When CH$_3$CCHCCH$_3$* → CH$_3$CCHCCH$_2$* + H* on Al/Sc-terminated Al$_3$Sc(111) is calculated with rev-vdW-DF2, the C-H separation at the saddle point for the dissociating bond is 1.73 angstrom, the abs(ν$_{imag}$) at the TS, rigid slab is 1057 1/cm, the net charge on the adsorbate at the saddle point (Bader partitioning) is -2.66 e and the ZPE correction to E$_a$,fwd is -0.16 eV.

When CHCHO* → CHCO* + H* on Cu(111) is calculated with rev-vdW-DF2, the C-H separation at the saddle point for the dissociating bond is 1.49 angstrom, the abs(ν$_{imag}$) at the TS, rigid slab is 697 1/cm, the net charge on the adsorbate at the saddle point (Bader partitioning) is -0.66 e and the ZPE correction to E$_a$,fwd is -0.18 eV.

We ran rev-vdW-DF2 on the reaction CHCHCHCHC* + O* → CCHCHCHC* + OH* on Ru(10-15) and found that its C-H separation at the saddle point for the dissociating bond is 1.25 angstrom, its hydrogen-oxygen distance in the activated complex (bond being formed) is 1.39 angstrom, its abs(ν$_{imag}$) at the TS, rigid slab is 1020 1/cm, its net charge on the adsorbate at the saddle point (Bader partitioning) is -1.76 e and its ZPE correction to E$_a$,fwd is -0.04 eV.

We ran rev-vdW-DF2 on the elementary step CH$_2$C(O)CHCHCHCH* + O* → CH$_2$C(O)CHCCHCH* + OH* on Rh(111) and found that its C-H separation at the saddle point for the dissociating bond is 1.50 angstrom, its hydrogen-oxygen distance in the activated complex (bond being formed) is 1.25 angstrom, its abs(ν$_{imag}$) at the TS, rigid slab is 1708 1/cm, its net charge on the adsorbate at the saddle point (Bader partitioning) is -1.33 e and its ZPE correction to E$_a$,fwd is -0.19 eV.

We ran rev-vdW-DF2 on the reaction Mo(PhEt)* → Mo(cyclo[C(CHCH3)CHCHCHCHCH])* + H* on Mo(110) (PhEt: ethylbenzene) and found that its C-H separation at the saddle point for the dissociating bond is 1.44 angstrom, its abs(ν$_{imag}$) at the TS, rigid slab is 654 1/cm, its net charge on the adsorbate at the saddle point (Bader partitioning) is -1.31 e and its ZPE correction to E$_a$,fwd is -0.15 eV.

When CH$_3$C(O)O* → CH$_2$C(O)O* + H* on Co(0001) is calculated with rev-vdW-DF2, the C-H separation at the saddle point for the dissociating bond is 1.55 angstrom, the abs(ν$_{imag}$) at the TS, rigid slab is 759 1/cm, the net charge on the adsorbate at the saddle point (Bader partitioning) is -1.02 e and the ZPE correction to E$_a$,fwd is -0.19 eV.

When CH$_3$O* → HCHO* + H* on Ir(211) is calculated with rev-vdW-DF2, the C-H separation at the saddle point for the dissociating bond is 1.51 angstrom, the abs(ν$_{imag}$) at the TS, rigid slab is 695 1/cm, the net charge on the adsorbate at the saddle point (Bader partitioning) is -0.31 e and the ZPE correction to E$_a$,fwd is -0.15 eV.

When cleavage of hydrogen from surface-bound CH$_2$C(CH$_2$)C(CH$_2$)CH$_2$, with CH$_2$C(CH)C(CH$_2$)CH$_2$ and H both staying adsorbed, on RuAl(100) terminated by aluminum is calculated with rev-vdW-DF2, the C-H separation at the saddle point for the dissociating bond is 1.50 angstrom, the abs(ν$_{imag}$) at the TS, rigid slab is 1119 1/cm, the net charge on the adsorbate at the saddle point (Bader partitioning) is -2.52 e and the ZPE correction to E$_a$,fwd is -0.18 eV.